Relaxed structures from a DFT study of gaseous As(NH2)(NHtBu)2; name: aminobis(tert-butylamino)arsine

They can include metastable forms and fragments. An ion may have rearranged or come apart. Learned potentials proposed many of the starting structures.

The neutral form of As(NH2)(NHtBu)2 (1 As, 8 C, 22 H and 3 N atoms, singlet), relaxed in ωB97X-D3(BJ):
34
pbc="F F F"
As 0.606 0.014 -1.158
N 0.121 0.266 -2.924
H 0.708 -0.27 -3.551
H -0.845 -0.012 -3.065
C 0.132 -2.359 1.222
C -0.706 -2.319 -0.068
C -0.034 -3.169 -1.152
C -2.111 -2.864 0.215
N -0.863 -0.951 -0.585
H -0.331 -1.735 2.002
H 1.149 -1.978 1.037
H 0.22 -3.387 1.612
H 0.051 -4.219 -0.828
H 0.984 -2.804 -1.369
H -0.619 -3.133 -2.084
H -2.721 -2.847 -0.702
H -2.62 -2.249 0.976
H -2.065 -3.898 0.591
H -1.427 -0.362 0.016
C -0.254 3.613 0.791
C 0.589 2.368 0.489
C 2.018 2.791 0.111
C 0.624 1.46 1.723
N -0.083 1.643 -0.605
H -0.313 4.266 -0.096
H 0.186 4.198 1.614
H -1.279 3.324 1.07
H 2.005 3.43 -0.788
H 2.642 1.91 -0.108
H 2.499 3.357 0.925
H -0.394 1.144 1.999
H 1.226 0.556 1.539
H 1.071 1.987 2.58
H -0.163 2.228 -1.431

The cation of As(NH2)(NHtBu)2 (1 As, 8 C, 22 H and 3 N atoms, charge +1, doublet), relaxed in ωB97X-D3(BJ):
34
pbc="F F F"
As 0.541 0.023 -1.081
N 0.369 -0.034 -2.867
H 1.23 -0.024 -3.4
H -0.286 -0.726 -3.211
C -2.111 -2.94 0.018
C -0.695 -2.357 -0.054
C -0.018 -2.41 1.321
C 0.142 -3.097 -1.097
N -0.855 -0.944 -0.493
H -2.607 -2.893 -0.963
H -2.728 -2.391 0.748
H -2.067 -3.991 0.339
H 0.051 -3.448 1.676
H -0.591 -1.835 2.067
H 1.004 -1.999 1.273
H 1.164 -2.686 -1.17
H -0.331 -3.06 -2.09
H 0.246 -4.153 -0.811
H -1.447 -0.399 0.128
C -0.427 3.63 0.658
C 0.534 2.447 0.487
C 1.971 2.942 0.279
C 0.454 1.509 1.691
N 0.077 1.713 -0.722
H -0.394 4.295 -0.22
H -0.136 4.223 1.538
H -1.461 3.283 0.795
H 2.042 3.585 -0.612
H 2.663 2.093 0.154
H 2.304 3.529 1.147
H -0.573 1.145 1.85
H 1.129 0.642 1.583
H 0.765 2.043 2.599
H 0.039 2.285 -1.562

The neutral form of As(NHtBu)2 (1 As, 8 C, 20 H and 2 N atoms, doublet), relaxed in ωB97X-D3(BJ):
31
pbc="F F F"
As 0.812 -1.452 -0.074
C 1.446 -0.854 3
C 0.306 -0.009 2.421
C -0.839 0.084 3.437
C 0.821 1.401 2.081
N -0.211 -0.673 1.221
H 1.099 -1.876 3.213
H 2.293 -0.915 2.298
H 1.82 -0.406 3.934
H -1.208 -0.921 3.693
H -1.68 0.664 3.023
H -0.505 0.583 4.36
H 1.637 1.341 1.344
H 1.199 1.916 2.979
H 0.013 2.013 1.648
H -1.082 -0.302 0.863
C -1.618 -0.306 -3.305
C -0.382 -0.186 -2.405
C -0.395 1.166 -1.688
C 0.893 -0.313 -3.254
N -0.477 -1.266 -1.395
H -1.635 -1.283 -3.816
H -2.538 -0.216 -2.708
H -1.62 0.479 -4.078
H 0.471 1.267 -1.016
H -1.311 1.279 -1.088
H -0.355 1.989 -2.42
H 0.946 0.476 -4.022
H 1.79 -0.233 -2.619
H 0.921 -1.289 -3.765
H -0.613 -2.156 -1.86

The cation of As(NHtBu)2 (1 As, 8 C, 20 H and 2 N atoms, charge +1, singlet), relaxed in ωB97X-D3(BJ):
31
pbc="F F F"
As 0.255 -0.075 0.685
C 3.054 -1.138 0.356
C 2.415 -0.937 -1.017
C 2.31 -2.269 -1.767
C 3.199 0.094 -1.836
N 1.03 -0.41 -0.841
H 4.075 -1.525 0.228
H 2.5 -1.872 0.964
H 3.132 -0.191 0.916
H 1.738 -3.006 -1.184
H 1.817 -2.135 -2.744
H 3.314 -2.676 -1.953
H 3.266 1.054 -1.302
H 4.22 -0.271 -2.022
H 2.722 0.269 -2.813
H 0.541 -0.252 -1.715
C -3.623 0.033 0.695
C -2.424 0.94 0.993
C -2.733 2.396 0.63
C -2.008 0.823 2.458
N -1.296 0.491 0.125
H -3.905 0.086 -0.368
H -4.493 0.352 1.288
H -3.398 -1.015 0.945
H -3 2.491 -0.435
H -3.587 2.758 1.222
H -1.869 3.046 0.834
H -1.141 1.463 2.691
H -1.773 -0.217 2.737
H -2.838 1.153 3.099
H -1.502 0.538 -0.867

The anion of As(NHtBu)2 (1 As, 8 C, 20 H and 2 N atoms, charge -1, singlet), relaxed in ωB97X-D3(BJ):
31
pbc="F F F"
As 1.529 1.015 0.095
C -0.348 -0.556 2.412
C 0.82 -1.325 1.783
C 2.07 -1.163 2.671
C 0.455 -2.816 1.69
N 1.027 -0.821 0.423
H -0.545 -0.897 3.445
H -0.104 0.518 2.426
H -1.26 -0.697 1.808
H 2.354 -0.098 2.695
H 2.914 -1.735 2.247
H 1.898 -1.515 3.705
H -0.445 -2.945 1.066
H 1.277 -3.386 1.222
H 0.264 -3.253 2.687
H 1.653 -1.439 -0.079
C -0.942 -0.059 -2.07
C -0.73 1.443 -1.804
C 0.186 2.021 -2.888
C -2.091 2.158 -1.858
N -0.134 1.721 -0.492
H -1.578 -0.504 -1.287
H -1.415 -0.231 -3.056
H 0.023 -0.583 -2.032
H 1.19 1.58 -2.784
H 0.281 3.113 -2.761
H -0.205 1.809 -3.899
H -1.96 3.235 -1.667
H -2.771 1.753 -1.088
H -2.578 2.027 -2.841
H -0.836 1.63 0.231

The neutral form of As(NH2)(NHtBu) (1 As, 4 C, 12 H and 2 N atoms, doublet), relaxed in ωB97X-D3(BJ):
19
pbc="F F F"
As 0.562 2.092 -0.808
N 2.381 2.238 -1.117
H 2.657 3.191 -1.316
H 2.702 1.638 -1.868
C -0.681 -0.013 1.661
C -0.401 -0.44 0.21
C -1.645 -0.206 -0.654
C -0.015 -1.924 0.169
N 0.72 0.323 -0.358
H -0.944 1.056 1.707
H 0.212 -0.169 2.289
H -1.511 -0.594 2.096
H -2.481 -0.826 -0.296
H -1.438 -0.462 -1.704
H -1.971 0.846 -0.615
H -0.818 -2.55 0.59
H 0.899 -2.104 0.758
H 0.176 -2.242 -0.867
H 1.596 0.146 0.121

The cation of As(NH2)(NHtBu) (1 As, 4 C, 12 H and 2 N atoms, charge +1, singlet), relaxed in ωB97X-D3(BJ):
19
pbc="F F F"
As 0.629 1.633 -1.438
N 2.274 2.23 -1.407
H 2.543 2.96 -2.054
H 3.018 1.921 -0.794
C -0.676 -0.126 1.747
C -0.433 -0.421 0.263
C -1.668 -0.083 -0.57
C -0.01 -1.878 0.051
N 0.704 0.443 -0.181
H -0.968 0.924 1.901
H 0.225 -0.333 2.346
H -1.484 -0.769 2.127
H -2.508 -0.714 -0.247
H -1.507 -0.281 -1.643
H -1.981 0.966 -0.437
H -0.805 -2.552 0.4
H 0.903 -2.113 0.621
H 0.177 -2.085 -1.014
H 1.567 0.28 0.328

The anion of As(NH2)(NHtBu) (1 As, 4 C, 12 H and 2 N atoms, charge -1, singlet), relaxed in ωB97X-D3(BJ):
19
pbc="F F F"
As 0.906 -2.142 -0.995
N -0.759 -2.901 -1.548
H -1.053 -2.482 -2.425
H -1.485 -2.698 -0.869
C 1.421 0.512 1.105
C 0.178 0.489 0.194
C -0.187 1.93 -0.2
C -0.994 -0.142 0.955
N 0.401 -0.28 -1.035
H 1.239 1.064 2.046
H 2.268 0.988 0.582
H 1.704 -0.526 1.345
H -1.081 1.93 -0.845
H 0.639 2.397 -0.765
H -0.387 2.557 0.687
H -1.192 0.391 1.902
H -0.751 -1.194 1.174
H -1.904 -0.118 0.333
H 1.036 0.224 -1.641
